{"formula": "bare W(110)", "case": "one impact of a neutral 35 eV Ar atom, incident along the normal, aimed at a point 0.1 Å from the highest W atom, on a line that passes 0.10 Å from W at the top and 1.48 Å from W 2.1 Å below the top, slab at 0 K, depths below the host's highest atom, negative above it", "xc": "r2SCAN molecular dynamics", "remark": "one trajectory, not a mean", "nearest-neighbor distance d_NN of the projectile at 33 fs [Å]": 2.04, "nearest-neighbor distance d_NN of the projectile at 40.4 fs [Å]": 3.00, "nearest-neighbor distance d_NN of the projectile at 47.6 fs [Å]": 3.91, "nearest-neighbor distance d_NN of the projectile at 54.7 fs [Å]": 4.40}
{"formula": "InMe3 adsorbed on hydroxylated bixbyite In2O3(111), with 3.4 bridging OH per nm²", "case": "molecular adsorption, coverage 0.56 nm⁻²", "xc": "r2SCAN+rVV10", "remark": "at best metastable, as a reacted form is lower in r2SCAN+rVV10", "Bader charge on the adsorbate (net, positive for electron loss) [e]": -0.06, "E_vac(after adsorption) − E_vac(before adsorption) [eV]": 0.30}
{"formula": "gas-phase ion-pair formation e⁻ + SiH2(SiMe3) → SiH2⁻ + SiMe3⁺ + e⁻", "xc": "r2SCAN-D4//ωB97X-D3(BJ)", "remark": "not checked against measurements", "reaction threshold energy from thermochemistry at 0 K [eV]": 7.67}
{"formula": "gas-phase ion-pair formation e⁻ + SnMe2(SiH3) → SnMe2⁺ + SiH3⁻ + e⁻", "xc": "PBE0-D3(BJ)//ωB97X-D3(BJ)", "remark": "not checked against measurements", "reaction threshold energy from thermochemistry at 0 K [eV]": 7.95}
{"formula": "amorphous SiO2 surface bearing 4.1 OH groups per nm²", "case": "reaction C2H2N3* + H2 → triazole + H* at a full inhibitor layer of 1,2,4-triazole (bound by triazole + OH* → C2H2N3* + H2O; 3.4 per nm²), 10 Pa gas pressure, 1.45 nm² cell", "xc": "transition-state theory on rev-vdW-DF2//r2SCAN+rVV10", "remark": "r2SCAN+rVV10 missed its lab check on layers' densities and losses; one patch of a glass that a learned potential made; the slab has a lower form", "Arrhenius activation energy at 250 °C, relative to the adsorbed state [eV]": 1.32, "log10[k(250 °C)/s⁻¹] for the adsorbed precursor state reacting": -2.1, "lg(k_rev/s⁻¹), T = 250 °C": 1.0, "E_A (Arrhenius) for volatile product desorption at 250 °C [eV]": 0.52, "log10 of the desorption rate constant of the gaseous product in s⁻¹ at 250 °C": 11.3, "log10 of the reactive sticking probability at 250 °C": -15.0}
{"formula": "ion-pair dissociation of gaseous Ti(OH) into Ti⁺ and OH⁻ by electron impact", "xc": "CCSD(T)//ωB97X-D3(BJ)", "remark": "not checked against measurements; a ground state's spin is unsure", "reaction threshold energy from thermochemistry at 0 K [eV]": 9.67}
{"formula": "NH3_ad on the ruthenium (0001) facet already bearing Cp ligands at a surface density of 1.3 nm⁻²", "case": "lateral cell area: 1.59 nm²", "xc": "rev-vdW-DF2", "remark": "this method missed its lab check on clean surfaces; the clean surface's cell may differ in width", "change in adsorption energy relative to the clean surface (positive = weaker binding) [eV]": 0.16}
{"formula": "gaseous SiOI", "case": "name: iodooxosilicon", "xc": "ωB97X-D3(BJ)", "Hirshfeld charge of the silicon atom [e]": 0.41, "Hirshfeld charge of the oxygen atom [e]": -0.41, "Hirshfeld charge of the iodine atom [e]": 0.01, "Si Hirshfeld spin population": 0.53, "O Hirshfeld spin population": 0.18, "I Hirshfeld spin population": 0.28}
{"formula": "monoclinic ZrO2", "case": "zirconium–oxygen divacancy, charge -1, spin 1/2, on the O site with 3 Zr at a mean 2.09 Å, about C1 symmetry, nucleus: O with 3 Zr at 2.06 to 2.17 Å, 2.6 Å from the atom with the most spin", "xc": "PBEsol on HSE06 geometries", "remark": "this charge is never the stable one", "Fermi contact hyperfine coupling a_iso of ¹⁷O [MHz]": -8.30, "oxygen-17 anisotropic hyperfine constant b, defined by A∥ = a + 2b [MHz]": -11.4, "¹⁷O quadrupole coupling constant [MHz]": 0.92, "integrated spin magnetization in the atom's Voronoi volume [electrons]": 0.071}
{"formula": "the aqueous cleavage of the B-O bond of B(OH)F-OSi(OH)3 (a cluster model of borosilicate glass) by acid hydrolysis with H3O⁺", "case": "3 further explicit waters, etchant at 1 mol/L, associative path", "xc": "LC-ωPBE-D3(BJ)/SMD//B3LYP-D4", "remark": "this method missed its lab check; the change with temperature is unreliable; probably too high, as the hydronium must stay beside the bond", "log10 of the pseudo-first-order Eyring rate constant per bond in s⁻¹ at 80 °C and 1 mol/L etchant": 2.0, "log10 of the pseudo-first-order Eyring rate constant per bond in s⁻¹ at 160 °C and 1 mol/L etchant": 2.0}
{"formula": "amorphous InGaZnO4 generated with a cooling rate of 3 K/ps", "case": "11 non-hydroxyl O atoms (those within 4 Å of the defect) at interstitial H (charge +1; as a hydroxyl; nearest metals Zn at 2.4 Å, In at 2.6 Å, In at 2.7 Å, In at 2.8 Å and In at 2.8 Å)", "xc": "r2SCAN", "remark": "not checked against measurements; a learned potential made the glass; without the cell's charged background, about 0.2 eV higher per unit of positive charge", "mean initial-state O 1s core-level shift (CLS) in binding energy vs. the same atoms without the defect [eV]": 0.02}
{"formula": "4H-SiC", "sg": "P63mc", "case": "interstitial C next to interstitial C, 4H polytype, charge 0, on the C site with 4 Si at 1.88 to 1.90 Å, atom: Si with 5 C at 1.71 to 2.16 Å, 1.7 Å from the defect", "xc": "HSE06 ΔSCF on r2SCAN geometries", "remark": "such values missed their lab check; the frozen core may make Si's shifts 10 to 20% too large", "Si 2p binding energy shift with respect to the corresponding site in the pristine bulk [eV]": -0.90, "Si 2p core-level shift with respect to the site-averaged pristine bulk value [eV]": -0.88}
{"formula": "Rh(CO)4(ads) → Rh(CO)3(ads) + CO(ads) on O-covered Rh(111), initial O coverage 4.0 atoms nm⁻²", "case": "lateral cell area: 1.01 nm²", "xc": "optB88-vdW//rev-vdW-DF2", "remark": "the same calculation in rev-vdW-DF2 missed its lab check on clean surfaces' barriers; the layer rearranges into a higher form than its reference, and a lower one may exist; the search may have missed a lower arrangement of the layer", "reverse activation energy relative to the separately adsorbed products [eV]": 0.54}
{"formula": "clean p(2×2) Si(100) with tilted (buckled) surface dimers and adsorbed HCl", "case": "molecular adsorption, coverage 0.85 nm⁻²", "xc": "r2SCAN+rVV10", "remark": "at best metastable, as a reacted form is lower in r2SCAN+rVV10", "Bader charge on the adsorbate (net, positive for electron loss) [e]": -0.01, "E_vac(after adsorption) − E_vac(before adsorption) [eV]": -0.11}
{"formula": "amorphous phase of MgSiO3", "case": "reaction Mg-O + H2O → Mg-OH + H-O of one molecule with one Mg-O bond, at one 3.04 Å bond picked as typical, with the attacked Mg bonded to 5 O, and the leaving O to 2 Si at angles of 77° and 149° to the bond", "xc": "PBE0-D3(BJ) on r2SCAN+rVV10 geometries", "remark": "not checked against measurements; a learned potential made the glass; other bonds change too; the search is unsure in glasses with a metal; counted from a lower form of the glass", "energy of the pre-reaction complex relative to the gas-phase molecule and the bare glass [eV]": -0.86}
{"formula": "bare Cu(111) versus amorphous Al2O3 with 7.2 OH per nm²", "case": "initial uptake of bis(cyclopentadienyl)cobalt with no inhibitor, precursor at 10 Pa", "xc": "transition-state theory on rev-vdW-DF2//r2SCAN+rVV10 (no better than guessing on published processes)", "remark": "this method missed its lab check on sticking probabilities; first steps on ideal surfaces, not a film's selectivity; one patch of a glass that a learned potential made; the slab has a lower form; this approach missed its lab check on selectivity; uptake on Cu(111) may be too high", "log10 of the uptake selectivity for Cu(111) over Al2O3 (ratio of rates) at 150 °C": 12.6, "log10 of the uptake selectivity for Cu(111) over Al2O3 (ratio of rates) at 250 °C": 9.2, "log10 of the uptake selectivity for Cu(111) over Al2O3 (ratio of rates) at 350 °C": 6.9}
{"formula": "aqueous [Ce(H3SiO4)(OH)(H2O)6]⁺", "case": "square antiprismatic, doublet, ligand bound by 1 O, protonated at O ×3; ligand, in any protonation state: silicate", "xc": "B3LYP-D4/C-PCM with no outer waters", "r(O–H) for the most positive H [Å]": 0.970, "vibrational zero-point energy [kJ mol⁻¹]": 527.7, "co-ordination number of the cerium centre": 8}
{"formula": "amorphous phase of HfO2", "case": "reaction Hf-O + HF → Hf-F + H-O of one molecule with one Hf-O bond, breaking one 1.92 Å bond picked so that both TS and product lie low in energy, where the target Hf has 7 bonds to O and the outgoing O has 2 to Hf meeting at 113°", "xc": "PBE0-D3(BJ) on r2SCAN+rVV10 geometries", "remark": "a learned potential made the glass; the molecule falls apart with no barrier; the attacked bond doesn't fully break", "calculated product-state energy gap of the cell at the Gamma point [eV]": 6.50}
{"formula": "gaseous B(CH2tBu)Cl2", "case": "name: dichloro(neopentyl)borane", "xc": "ωB97M-V//ωB97X-D3(BJ)", "carbon 2p content of the orbital vacated by vertical electron removal [%]": 53, "chlorine 3p content of the orbital vacated by vertical electron removal [%]": 31, "hydrogen 1s content of the orbital vacated by vertical electron removal [%]": 9, "RMS radius of the vertically ionized orbital [Å]": 2.3}
{"formula": "Mo(110) (clean surface)", "case": "ordered monolayer of the thiol C12H26S (R-SH → RS* + ½ H2, R = dodecyl), areal density 4.09 nm⁻², 2-molecule supercell", "xc": "rev-vdW-DF2", "remark": "this kind of calculation missed its lab check; such changes were mostly too negative", "work function shift ΔΦ on coating [eV]": -1.94}
{"formula": "Hf in place of Al at the 180° domain wall on (10-10) in wurtzite AlN", "case": "the zigzag inversion boundary IDB*, charge +1, one defect per 93 Å² of wall", "xc": "r2SCAN+rVV10", "distance from Hf to its nearest bonded neighbor at the lowest-energy domain-wall site [Å]": 2.00, "Bader partial charge of the hafnium atom at its most favorable site at the domain wall [e]": 2.34, "shortest hafnium bond in the energetically preferred domain [Å]": 2.02, "AIM charge of Hf (Bader partitioning) in the domain of lowest energy [e]": 2.33}
{"formula": "the gas-phase oxygen transfer PtCl2(CO) + N2O → PtOCl2(CO) + N2", "xc": "transition-state theory with Eckart tunneling on CCSD(T)//ωB97X-D3(BJ)", "remark": "the same calculation in ωB97M-V missed its lab check on rates; needs a change of spin, so may be far slower; strong spin-orbit coupling is left out; its basis overbinds saddles with such heavy atoms, so the barrier is probably too low", "log10(k_∞/cm³ molecule⁻¹ s⁻¹) at 100 °C on the singlet surface": -25.2, "log10(k_∞/cm³ molecule⁻¹ s⁻¹) at 200 °C on the singlet surface": -22.6, "log10(k_∞/cm³ molecule⁻¹ s⁻¹) at 300 °C on the singlet surface": -20.8, "log10(k_∞/cm³ molecule⁻¹ s⁻¹) at 400 °C on the singlet surface": -19.6}
{"formula": "amorphous Si3N4 with 4.3 NH2 and 4.3 NH per nm²", "case": "reaction [C2H3O2]* + Mo(MeCp)(CO)2(NO) → [C2H3O2]Mo(MeCp)(CO)(NO)* + CO (Mo(MeCp)(CO)2(NO) = dicarbonyl(methylcyclopentadienyl)(nitrosyl)molybdenum) at a full inhibitor layer of acetic acid (bound by AcOH + NH2* → C2H3O2* + NH3; 4.3 per nm²), 1.16 nm² cell, gas at 10 Pa", "xc": "transition-state theory on rev-vdW-DF2//r2SCAN+rVV10", "remark": "not checked against measurements; an unconfirmed saddle; its edge-sharing tetrahedra may be unusually reactive; one patch of a glass that a learned potential made; the slab has a lower form; with estimated vibrations", "Arrhenius activation energy at 250 °C, relative to the adsorbed state [eV]": 1.89, "log10[k(250 °C)/s⁻¹] for the adsorbed precursor state reacting": -5.9, "lg(k_rev/s⁻¹), T = 250 °C": 7.4, "log10 of the reactive sticking probability at 250 °C": -17.6}
{"formula": "Ce-doped polar orthorhombic ZrO2 (Pca2₁) with Ce on 6.25% of cation sites", "case": "(111) thin film under +2% biaxial strain, one quasirandom Zr30Ce2O64 supercell", "xc": "r2SCAN+rVV10", "volume per cation [Å³]": 35.18, "average anion off-centering along the polar direction, relative to the fluorite sites [Å]": 0.255, "mean biaxial stress (tension positive) [GPa]": 6.3}
{"formula": "bare (111) face of copper", "case": "reaction [C6H6N]* + Hf(OiPr)4 → OiPr* + [C6H6N]Hf(OiPr)3 (Hf(OiPr)4 = tetraisopropoxohafnium) at a full inhibitor layer of aniline (bound by aniline → C6H6N* + ½ H2; 5.4 per nm²), slab cell with a surface area of 1.48 nm²", "xc": "optB88-vdW//r2SCAN+rVV10", "remark": "not checked against measurements; a surface atom is drawn up, over an unknown barrier", "reaction energy with the products still adsorbed, referenced to the separated reactants [eV]": 0.11, "reaction energy to the fully separated products, referenced to the separated reactants [eV]": 2.13}
{"formula": "attack of aqueous F⁻ that breaks the Si–Si bond of the SiGe cluster model Si(GeH3)(SiH3)(OH)-SiH3", "case": "plus 3 explicit H2O, etchant conc. 1 M, proceeding associatively on a path other than the lowest found", "xc": "ωB97M-V/C-PCM//B3LYP-D4", "remark": "this method missed its lab check", "activation free energy at 25 °C (largest rise from the reactants or any earlier minimum) [kJ mol⁻¹]": 60.7}
{"formula": "F-loss channel forming SSF⁻ in DEA to gaseous S2F2", "case": "parent molecule: disulfur difluoride", "xc": "r2SCAN-D4//ωB97X-D3(BJ)", "remark": "not checked against measurements", "reaction threshold energy from thermochemistry at 0 K [eV]": 1.36}
{"formula": "o-phase Hf0.5Zr0.5O2 with W(001) top and bottom electrodes and 6.0 added O per nm²", "case": "O atom (bonded to 1 W at 2.02 Å and 2 Hf at 2.11 to 2.32 Å; 1.7 Å into the orthorhombic Hf0.5Zr0.5O2 from the electrode's outer plane that the polarization points away from) in a stack", "xc": "LAK ΔSCF on r2SCAN geometries", "remark": "atoms' shifts narrowly missed their lab check; one small model of the interface; the stack has a lower, rebuilt form; the shift's zero is unsure by a few tenths of an eV", "O 1s core-level shift (CLS) from the BE averaged over sites in orthorhombic Hf0.5Zr0.5O2 between 3 and 5.5 Å from the metal [eV]": -0.68}
{"formula": "reaction of H3PO4 with Si(OH)3–NHSi(CH3)3 (model compound for SiCN) that cleaves the Si–N linkage in aqueous solution", "case": "associative pathway, 3 additional explicit waters, etchant concentration 1 mol/L", "xc": "PBE0-D3(BJ)/SMD//B3LYP-D4", "remark": "this method missed its lab check; ωB97M-V's Si-N barriers are far below those from measured etch rates", "activation free energy at 25 °C (largest rise from the reactants or any earlier minimum) [kJ mol⁻¹]": 21.6, "log10 of the pseudo-first-order Eyring rate constant per bond in s⁻¹ at 25 °C and 1 mol/L etchant": 9.0}
{"formula": "zinc blende GaN doped with 2.08% B on the cation sites", "case": "relaxed lattice parameters and positions (zero stress), one Ga47BN48 SQS, no configurational averaging", "xc": "HSE06 on r2SCAN+rVV10 geometries", "remark": "not checked against measurements", "total energy relative to the wurtzite structure [meV per formula unit]": 17.2}
{"formula": "amorphous In-Ga-Zn oxide (In:Ga:Zn = 2:1:1)", "case": "O atom (bonded to 2 In, 1 Ga and 1 Zn; 2.33 Å from the defect) at interstitial H (charge -1; as H on metal; nearest metals Zn at 1.5 Å, Ga at 2.1 Å, In at 2.6 Å, In at 3.2 Å and Ga at 3.5 Å)", "xc": "HSE06 on r2SCAN geometries", "remark": "such values missed their lab check; a learned potential made the glass; usually not the lowest form at this charge", "¹⁷O NMR quadrupolar coupling parameter C_Q [MHz]": -2.42}
{"formula": "amorphous SiCN:H dielectric whose H atomic fraction is 39% (represented by Si36N22C28H54)", "case": "reaction Si-H + HF → Si-F + H2 of one molecule with one Si-H bond, one typical site, r(Si–H) = 1.49 Å, CN of attacked Si = 1 H + 3 C, CN of leaving H = 1 Si", "xc": "r2SCAN+rVV10", "remark": "not checked against measurements; the glass is a bond-switching model", "energy of the pre-reaction complex relative to the gas-phase molecule and the bare glass [eV]": -0.43}